We ran r²SCAN-D4//ωB97X-D3(BJ) on gaseous VCl (name: vanadium monochloride) (remark: not checked against measurements) and found that its ionization energy (adiabatic) is 7.57 eV, its vertical first electron affinity is 0.85 eV, its electron affinity E(optimized neutral) − E(optimized anion) is 0.86 eV and its VDE of the anion is 0.94 eV.
When gaseous Ni(CO)4 (name: tetracarbonylnickel) is calculated with CCSD(T)//ωB97X-D3(BJ) (remark: a large triples correction), the ionization energy (adiabatic) is 8.59 eV.
We ran ωB97M-V//ωB97X-D3(BJ) on gaseous BMe(iPr) (name: isopropyl(methyl)boron) (remark: not checked against measurements) and found that its ionization energy (adiabatic) is 5.71 eV.
When gaseous Ni(allyl)2 (name: bis(allyl)nickel) is calculated with PBE0-D3(BJ)//ωB97X-D3(BJ) (remark: not checked against measurements; the double hybrid and the other functionals disagree), the ionization energy (adiabatic) is 7.25 eV.
We ran ωB97M-V//ωB97X-D3(BJ) on gaseous La(vinyl)2 (name: divinyllanthanum) (remark: not checked against measurements) and found that its ionization energy (adiabatic) is 4.72 eV.
When gaseous GaCl3(PH3) (name: trichloro(phosphine)gallium) is calculated with B2GP-PLYP-D3(BJ)//ωB97X-D3(BJ) (remark: not checked against measurements; DFT may falsely share the charge between the ion's pieces), the adiabatic ionisation energy (cation relaxes to weakly associated fragments) is 9.79 eV.
When gaseous CFBrI2 (name: bromofluorodiiodomethane) is calculated with r²SCAN-D4//ωB97X-D3(BJ) (remark: not checked against measurements), the IP_ad (cation rearranges during geometry optimization) is 9.06 eV, the vertical first electron affinity is 1.27 eV, the electron affinity E(optimized neutral) − E(optimized anion) is 2.15 eV and the VDE of the anion is 2.73 eV.
When gaseous NiFCl (name: chlorofluoronickel) is calculated with CCSD(T)//ωB97X-D3(BJ) (remark: not checked against measurements; a ground state's spin is unsure), the ionization energy (adiabatic) is 11.74 eV.
We ran ωB97M-V//ωB97X-D3(BJ) on gaseous SiH4 (name: silane) (remark: not checked against measurements) and found that its IP_ad (cation rearranges during geometry optimization) is 10.89 eV.
When gaseous iPr (name: isopropyl radical) is calculated with ωB97M-V//ωB97X-D3(BJ), the ionization energy (adiabatic) is 7.24 eV.
When gaseous ZnO (name: zinc monoxide) is calculated with CCSD(T)//ωB97X-D3(BJ) (remark: not checked against measurements; the neutral has a lower form), the ionization energy (adiabatic) is 8.80 eV and the vertical first electron affinity is 2.37 eV.
When gaseous CF2Cl (name: chlorodifluoromethyl radical) is calculated with CCSD(T)//ωB97X-D3(BJ), the ionization energy (adiabatic) is 8.50 eV and the electron affinity E(optimized neutral) − E(optimized anion) is 2.04 eV.
When gaseous BHI (name: hydridoiodoboron) is calculated with ωB97M-V//ωB97X-D3(BJ), the ionization energy (adiabatic) is 7.21 eV.
When gaseous ScI(OH) (name: hydroxoiodoscandium) is calculated with ωB97M-V//ωB97X-D3(BJ) (remark: not checked against measurements), the ionization energy (adiabatic) is 6.55 eV.
We ran B2GP-PLYP-D3(BJ)//ωB97X-D3(BJ) on gaseous RuF(OH) (name: fluoro(hydroxo)ruthenium) (remark: not checked against measurements; a ground state's spin is unsure) and found that its ionization energy (adiabatic) is 9.48 eV.
When gaseous MoI5 (name: molybdenum pentaiodide) is calculated with ωB97M-V//ωB97X-D3(BJ) (remark: not checked against measurements; a ground state's spin is unsure), the IP_ad (cation rearranges during geometry optimization) is 8.15 eV.
When gaseous MnO(OH)2 (name: dihydroxooxomanganese) is calculated with PBE0-D3(BJ)//ωB97X-D3(BJ) (remark: not checked against measurements; a ground state's spin is unsure), the ionization energy (adiabatic) is 9.86 eV.
When gaseous SiCl (name: chlorosilylidyne radical) is calculated with B2GP-PLYP-D3(BJ)//ωB97X-D3(BJ), the ionization energy (adiabatic) is 7.28 eV and the electron affinity E(optimized neutral) − E(optimized anion) is 1.16 eV.
We ran CCSD(T)//ωB97X-D3(BJ) on gaseous IrF2Cl2 (name: dichlorodifluoroiridium) (remark: not checked against measurements; a ground state's spin is unsure) and found that its ionization energy (adiabatic) is 10.68 eV.
When gaseous BBr2 (name: boron dibromide) is calculated with PBE0-D3(BJ)//ωB97X-D3(BJ), the ionization energy (adiabatic) is 7.21 eV.
We ran B2GP-PLYP-D3(BJ)//ωB97X-D3(BJ) on gaseous CF2Br (name: bromodifluoromethyl radical) and found that its ionization energy (adiabatic) is 8.36 eV.
When gaseous AlHBr (name: bromohydridoaluminium) is calculated with ωB97M-V//ωB97X-D3(BJ), the ionization energy (adiabatic) is 7.21 eV.
When gaseous AcOtBu (name: tert-butyl acetate) is calculated with r²SCAN-D4//ωB97X-D3(BJ), the ionization energy (adiabatic) is 9.19 eV.
We ran ωB97M-V//ωB97X-D3(BJ) on gaseous BH(SMe) (name: hydrido(methanethiolato)boron) (remark: not checked against measurements) and found that its ionization energy (adiabatic) is 7.02 eV.